First-principles data

[ωB97X-D3(BJ)] protolysis of Ta(N(CH₃)₂)5 by H₂O₂ in the gas phase, giving Ta(N(CH₃)₂)4(OOH) and HN(CH₃)₂: activation entropy at 298 K and 1 bar relative to the separated reactants on the singlet surface = -186.4 J/(mol K), ΔZPVE from the separated reactants to the singlet TS = 1.2 kJ mol⁻¹
[ωB97X-D3(BJ) (ωB97X-V for some structures)] gas-phase reaction Ru(cymene) + C6H5OH → RuH(OC6H5)(cymene), second reactant: a molecular model of a phenolic hydroxyl; surface modeled: an oxidised carbon mask, or a resist; cymene: p-cymene (remark: another of the model's groups binds in the highest saddle, which may lie too low): activation entropy at 298 K and 1 bar relative to the separated reactants on the singlet surface = -216.4 J/(mol K), ΔZPVE from the separated reactants to the singlet TS = -4.6 kJ mol⁻¹
[ωB97X-D3(BJ) (ωB97X-V for some structures)] reaction of Ni(tmeda)Cl₂ with OH in the gas phase to form Ni(CH₃N(CH₂)CH₂CH₂N(CH₃)CH₃)Cl₂ + H₂O, tmeda: tetramethylethylenediamine (remark: spin-contaminated): ΔS‡(298 K, 1 bar) relative to separated reactants on the doublet surface = -169.3 J/(mol K), ZPE correction to the doublet barrier height measured from the isolated reactants = -0.2 kJ mol⁻¹
[ωB97X-D3(BJ)] reaction CpNi(NO)(g) + N₂H₄(g) → Ni(NH₂NH)(NO)(g) + C5H6(g) (remark: spin-contaminated): activation entropy at 298 K and 1 bar relative to the separated reactants on the singlet surface = -136.2 J/(mol K), ΔZPVE from the separated reactants to the singlet TS = -12.1 kJ mol⁻¹
[ωB97X-D3(BJ)] gas-phase reaction of Rh(CH₂CHCH₂)(CO) with N₂H₄ giving the oxidative-addition product Rh(CH₂CHCH₂)(NH₂)₂(CO) (remark: spin-contaminated): activation entropy at 298 K and 1 bar relative to the separated reactants on the singlet surface = -173.3 J/(mol K), ΔZPVE from the separated reactants to the singlet TS = -4.0 kJ mol⁻¹
[ωB97X-D3(BJ)] protolytic elimination of CH₄ from SiH(CH₃)₃ + CH₃SH to form SiH(CH₃)₂(SCH₃) in the gas phase: activation entropy at 298 K and 1 bar relative to the separated reactants on the singlet surface = -161.1 J/(mol K), ΔZPVE from the separated reactants to the singlet TS = 0.7 kJ mol⁻¹
[ωB97X-D3(BJ)] gas-phase addition Mo((CH3)3CN)2Cl2 + H2 → MoH((CH3)3CNH)((CH3)3CN)Cl2: activation entropy at 298 K and 1 bar relative to the separated reactants on the singlet surface = -118.2 J/(mol K), ΔZPVE from the separated reactants to the singlet TS = 11.2 kJ mol⁻¹
[ωB97X-D3(BJ)] the gas-phase protolysis TaH2(CH3)Cl2 + H2 → TaH3Cl2 + CH4: activation entropy at 298 K and 1 bar relative to the separated reactants on the singlet surface = -123.1 J/(mol K), ΔZPVE from the separated reactants to the singlet TS = 18.1 kJ mol⁻¹
[ωB97X-D3(BJ)] the gas-phase protolysis InHF2 + H2 → InH2F + HF: activation entropy at 298 K and 1 bar relative to the separated reactants on the singlet surface = -109.0 J/(mol K), ΔZPVE from the separated reactants to the singlet TS = 9.2 kJ mol⁻¹
[ωB97X-D3(BJ)] gas-phase protolysis MoCp2Cl2 + CH3OH → Mo(CH3O)CpCl2 + CpH (remark: spin-contaminated): activation entropy at 298 K and 1 bar relative to the separated reactants on the singlet surface = -176.3 J/(mol K), ΔZPVE from the separated reactants to the singlet TS = -11.1 kJ mol⁻¹
[ωB97X-D3(BJ)] the gas-phase ligand exchange SiH2ClCH3 + Al(CH3)3 → SiH2(CH3)2 + Al(CH3)2Cl: activation entropy at 298 K and 1 bar relative to the separated reactants on the singlet surface = -190.1 J/(mol K), ΔZPVE from the separated reactants to the singlet TS = 8.9 kJ mol⁻¹
[ωB97X-D3(BJ)] protolytic elimination of HCl from W(CH₃O)Cl₄ + CH₃OH to form W(CH₃O)₂Cl₃ in the gas phase: ΔS‡(298 K, 1 bar) relative to separated reactants on the doublet surface = -177.7 J/(mol K), ZPE correction to the doublet barrier height measured from the isolated reactants = -7.0 kJ mol⁻¹